First-principles data

U$_{2}$CoPtSn (Pmc2$_{1}$) | DFT (PBEsol) | mean distance from Pt to its 9 nearest neighbours 2.890 Å